First-principles data

## pristine rutile GeO2(110) after substitution of 2 Br for each of 2.8 O/nm², 1.07 nm² cell
r2SCAN+rVV10 results
remark: sensitive to the slab's thickness
mean net atomic charge (Bader) before modification, surface Ge that gains 1 added Br neighbours: 2.55 e
mean net atomic charge (Bader) after modification, surface Ge with 1 added Br neighbours: 2.43 e
average initial length of the Ge–O back bonds left unbroken by the modification, for surface Ge atoms that bond to 1 added Br: 1.907 angstrom
mean d(Ge–O) of intact back bonds, post-modification, surface Ge with 1 added Br: 1.901 angstrom

## initially bare tetragonal SrTiO3(001), TiO2-ended, after replacing 7.4 O per nm² by S, 1.21 nm² cell
r2SCAN+rVV10 results
remark: a rebuilt layer, which a real surface needn't reach
pre-modification mean Bader charge, lifted surface Ti bonded to 3 added S: 2.29 e
final mean Bader charge on lifted surface Ti with 3 bonds to added S: 1.92 e
average length on the unmodified surface of the back bonds to O that stay intact, for surface Ti later lifted and bonded to 3 added S: 1.863 angstrom
mean bond length after surface treatment for the retained back bonds to oxygen of a lifted surface titanium atom binding 3 added S: 1.818 angstrom